Calculated properties

[r2SCAN] O vacancy close to the Si(001)/HfSiO4 interface, within the amorphous HfSiO4 layer, 2.7 Å from its boundary with the upper (001) face of Si (interface 1), 2 Hf and 1 Si in the site's first coordination shell (remark: one site in one model; one charge is only metastable; includes a wider rearrangement of the stack; not converged with the cell's size; a lower structure may be missing; the same calculation in HSE06 missed its lab check): Fermi energy relative to the Si VBM at which charge states +2 and +1 are equally stable = 0.82 eV
[HISS] O vacancy with added H near the SiO2/Si(001) interface, distance from interface 1 into the amorphous SiO2: 5.3 Å (remark: one site in one model; the same calculation in HSE06 missed its lab check): Fermi energy relative to the Si VBM at which charge states +1 and 0 are equally stable = 1.16 eV